First-principles data

- TiO2/HfO2 superlattice (rutile phase, (100) stacking), 3 and 1 cation planes in turn, stress-free, space group P2, the ideal rutile cell's axes: LDA (remark: the same calculation in PBEsol on the r2SCAN+rVV10 structure missed its lab check) electronic dielectric constant along a 6.57, ε∞ along b 6.65, cc component of the high-frequency dielectric tensor ε∞ 7.53
- rutile TiO2, (101) film clamped to the lattice of RuO2, space group P21/c, the ideal rutile cell's axes: PBEsol on r²SCAN+rVV10 geometries (remark: this method missed its lab check) electronic dielectric constant along a 7.61, ε∞ along b 7.37, cc component of the high-frequency dielectric tensor ε∞ 8.78
- rutile TiO2 with 2 Ti replaced by Al and 1 oxygen vacancy in a supercell of 16 formula units, lowest arrangement found, (110) film strained 50% of the way to the lattice of IrO2, space group Cm, the ideal rutile cell's axes a ≤ b: PBEsol (remark: the same calculation in PBEsol on the r2SCAN+rVV10 structure missed its lab check; the rutile cell can't hold a distortion that may lower it; for one orientation of the dopants) electronic dielectric constant along a 6.24, ε∞ along b 6.24, cc component of the high-frequency dielectric tensor ε∞ 7.16
- anatase TiO2 co-doped with 1 Al and 1 Sb on Ti sites per 16 formula units, lowest arrangement found, stress-free, space group Pmm2, the ideal anatase cell's axes a ≤ b: PBEsol (remark: the same calculation in PBEsol on the r2SCAN+rVV10 structure missed its lab check) electronic dielectric constant along a 6.36, ε∞ along b 6.33, cc component of the high-frequency dielectric tensor ε∞ 5.89
- Be-doped rock-salt MgO (2 Be replacing Mg in 16 formula units), lowest arrangement found, stress-free, space group Cc, pseudocubic axes a ≤ b ≤ c: LDA (remark: the same calculation in PBEsol on the r2SCAN+rVV10 structure missed its lab check) electronic dielectric constant along a 3.15, ε∞ along b 3.15, cc component of the high-frequency dielectric tensor ε∞ 3.13
- rutile TiO2 with 1 Si for Ti in 8 formula units, stress-free, space group C2/m, the ideal rutile cell's axes a ≤ b: PBEsol on r²SCAN+rVV10 geometries (remark: this method missed its lab check) electronic dielectric constant along a 6.72, ε∞ along b 6.72, cc component of the high-frequency dielectric tensor ε∞ 8.04
- Al/F co-substituted rutile TiO2 (1 Ti-site Al and 1 O-site F per 8 f.u.), lowest arrangement found, (110) film at 0% biaxial strain, space group Cm, the ideal rutile cell's axes a ≤ b: LDA (remark: the same calculation in PBEsol on the r2SCAN+rVV10 structure missed its lab check) electronic dielectric constant along a 6.39, ε∞ along b 6.39, cc component of the high-frequency dielectric tensor ε∞ 7.45
- TiO2/SiO2 superlattice (rutile phase, (110) stacking), 2 and 2 cation planes in turn, stress-free, space group Pmma, the ideal rutile cell's axes a ≤ b: PBEsol on r²SCAN+rVV10 geometries (remark: this method missed its lab check) electronic dielectric constant along a 5.31, ε∞ along b 5.31, cc component of the high-frequency dielectric tensor ε∞ 6.45
- Ti-site-substituted SrTiO3 in the perovskite structure (5 Zr per 8 f.u.), one quasi-random cell, stress-free, space group P1, pseudocubic axes a ≤ b ≤ c: PBEsol on r²SCAN+rVV10 geometries (remark: this method missed its lab check) electronic dielectric constant along a 5.01, ε∞ along b 5.02, cc component of the high-frequency dielectric tensor ε∞ 5.14
- BaTiO3 (perovskite, 8 f.u.) with Ti-for-Ba substitution (×1) and Ba vacancy (×1), lowest arrangement found, stress-free, space group Pm, pseudocubic axes a ≤ b ≤ c: PBEsol (remark: the same calculation in PBEsol on the r2SCAN+rVV10 structure missed its lab check) electronic dielectric constant along a 5.72, ε∞ along b 5.74, cc component of the high-frequency dielectric tensor ε∞ 4.97
- Er/F co-substituted rutile TiO2 (1 Ti-site Er and 1 O-site F per 8 f.u.), lowest arrangement found, stress-free, space group Cm, the ideal rutile cell's axes a ≤ b: LDA (remark: the same calculation in PBEsol on the r2SCAN+rVV10 structure missed its lab check) electronic dielectric constant along a 6.35, ε∞ along b 6.35, cc component of the high-frequency dielectric tensor ε∞ 7.18
- Sr3Ti2O7:La,Sc (RP structure, 2 La_Sr and 2 Sc_Ti per 2 f.u.), lowest arrangement found, stress-free, space group P-1, the ideal Ruddlesden-Popper cell's axes a ≤ b: PBEsol on r²SCAN+rVV10 geometries (remark: this method missed its lab check) electronic dielectric constant along a 4.99, ε∞ along b 5.01, cc component of the high-frequency dielectric tensor ε∞ 4.97
- perovskite SrTiO3 with 1 Zr for Ti in 4 formula units, (111) film at -2% biaxial strain, space group P1, pseudocubic axes a ≤ b ≤ c: PBEsol on r²SCAN+rVV10 geometries (remark: this method missed its lab check; for one orientation of the dopants) electronic dielectric constant along a 5.74, ε∞ along b 5.76, cc component of the high-frequency dielectric tensor ε∞ 5.64
- perovskite SrHfO3 with 1 Sc and 1 Nb both substituting for Hf per 8 formula units, lowest arrangement found, stress-free, space group P-1, pseudocubic axes a ≤ b ≤ c: LDA (remark: the same calculation in PBEsol on the r2SCAN+rVV10 structure missed its lab check) electronic dielectric constant along a 4.58, ε∞ along b 4.61, cc component of the high-frequency dielectric tensor ε∞ 4.62
- perovskite BaTiO3 with 2 substitutional Nb_Ti and 1 V_Ba in 8 formula units, lowest arrangement found, stress-free, space group Cm, pseudocubic axes a ≤ b ≤ c: PBEsol on r²SCAN+rVV10 geometries (remark: this method missed its lab check) electronic dielectric constant along a 5.84, ε∞ along b 5.84, cc component of the high-frequency dielectric tensor ε∞ 5.88
- anatase TiO2 with 1 Sr for Ti and 1 O vacancy in 16 formula units, lowest arrangement found, stress-free, space group Pm, the ideal anatase cell's axes a ≤ b: PBEsol on r²SCAN+rVV10 geometries (remark: this method missed its lab check) electronic dielectric constant along a 6.25, ε∞ along b 6.03, cc component of the high-frequency dielectric tensor ε∞ 5.74